First-principles data

| Crystal | Case | Method | Remark | ΔE$_B$(O 1s, initial state) with respect to the pristine-film O average [eV] | Initial-state O 1s core-level shift (CLS) from the same atom's binding energy in the pristine structure [eV] |
|---|---|---|---|---|---|
| amorphous In-Ga oxide (In:Ga = 2:1) | O atom (bonded to 1 In and 2 Ga; 3.16 Å from the defect) at interstitial H (charge +1; as a hydroxyl; nearest metals In at 2.4 Å, In at 2.6 Å, In at 2.7 Å, In at 2.7 Å and Ga at 2.9 Å) | r²SCAN | not checked against measurements; a learned potential made the glass; without the cell's charged background, about 0.2 eV higher per unit of positive charge; with the core hole its sign may differ | -0.65 | 0.10 |
| amorphous In-Zn oxide (In:Zn = 1:5) | O atom (bonded to 2 In and 2 Zn; 3.62 Å from the defect) at an O vacancy (charge +2; the missing O was bonded to 3 In and 2 Zn; nearest metals In at 2.5 Å, In at 2.5 Å, Zn at 2.5 Å, In at 2.6 Å and Zn at 2.7 Å) | r²SCAN | not checked against measurements; a learned potential made the glass; without the cell's charged background, about 0.2 eV higher per unit of positive charge; with the core hole its sign may differ | 0.13 | 0.25 |
| amorphous phase of In-Ga-Zn-O with 1:1:4 cation stoichiometry | O atom (bonded to 4 Zn; to 3 Zn without the defect; 3.21 Å from the defect) at interstitial H (charge -1; as a hydroxyl; nearest metals In at 2.5 Å, Zn at 2.7 Å, Zn at 2.7 Å, Zn at 2.7 Å and Zn at 2.7 Å) | r²SCAN | not checked against measurements; a learned potential made the glass; metals trap two of the electrons, and in HSE06 such forms are almost never as stable as charge +1; includes a lasting rearrangement of the glass; without the cell's charged background, about 0.2 eV higher per unit of positive charge; with the core hole its sign may differ | -0.58 | -0.07 |
| amorphous Ga2O3 | O atom (bonded to 3 Ga; 2.79 Å from the defect) at interstitial H (charge -1; as a hydroxyl; nearest metals Ga at 2.5 Å, Ga at 2.5 Å, Ga at 2.6 Å, Ga at 2.7 Å and Ga at 2.7 Å) | r²SCAN | not checked against measurements; a learned potential made the glass; metals trap two of the electrons, and in HSE06 such forms are almost never as stable as charge +1; includes a lasting rearrangement of the glass; without the cell's charged background, about 0.2 eV higher per unit of positive charge; with the core hole its sign may differ | 0.46 | -0.06 |
| amorphous InGaZnO4 (cooled at 3 K/ps) | O atom (bonded to 1 In and 3 Zn; 3.18 Å from the defect) at interstitial H (charge +1; as a hydroxyl; nearest metals Zn at 2.3 Å, In at 2.7 Å, In at 2.7 Å, In at 2.8 Å and Zn at 3.0 Å) | r²SCAN | not checked against measurements; a learned potential made the glass; without the cell's charged background, about 0.2 eV higher per unit of positive charge; with the core hole its sign may differ | 0.00 | 0.11 |
| amorphous In-Ga oxide (In:Ga = 1:1) | O atom (bonded to 2 In and 1 Ga; to 3 In and 1 Ga without the defect; 2.14 Å from the defect) at interstitial H (charge +1; as a hydroxyl; nearest metals In at 2.6 Å, In at 2.7 Å, In at 2.7 Å, In at 3.0 Å and Ga at 3.0 Å) | r²SCAN | not checked against measurements; a learned potential made the glass; includes a lasting rearrangement of the glass; without the cell's charged background, about 0.2 eV higher per unit of positive charge; with the core hole its sign may differ | 0.07 | -0.51 |
| amorphous In-Ga-Zn oxide (In:Ga:Zn = 1:3:2) | O atom (bonded to 2 Ga and 1 Zn; to 3 Ga and 1 Zn without the defect; 3.11 Å from the defect) at an O vacancy holding one H (charge +1; as H on metal; the missing O was bonded to 2 In, 1 Ga and 1 Zn; nearest metals In at 2.1 Å, In at 2.2 Å, Ga at 2.2 Å, Zn at 2.6 Å and Zn at 3.6 Å) | r²SCAN | not checked against measurements; a learned potential made the glass; without the cell's charged background, about 0.2 eV higher per unit of positive charge; with the core hole its sign may differ | 0.18 | 0.06 |
| gallium zinc oxide (amorphous, 5 Ga per 1 Zn) | O atom (bonded to 3 Ga and 1 Zn; to 2 Ga and 1 Zn without the defect; 2.50 Å from the defect) at interstitial H (charge -1; as H on metal; nearest metals Ga at 1.7 Å, Ga at 2.0 Å, Ga at 2.5 Å, Zn at 2.9 Å and Ga at 3.1 Å) | r²SCAN | not checked against measurements; a learned potential made the glass; usually not the lowest form at this charge; without the cell's charged background, about 0.2 eV higher per unit of positive charge; with the core hole its sign may differ | -0.30 | -0.43 |